Calculated properties

Li2O6TiW [R3]; r²SCAN; ΔEf -2.67 eV/atom